AlBN2 (P3m1) by PBE → hole effective mass m_h* harmonically averaged over directions 0.807 m_e
C2 Si1 Zr1 (P3m1) by LDA (remark: doubtful) → hole effective mass m_h* harmonically averaged over directions 0.371 m_e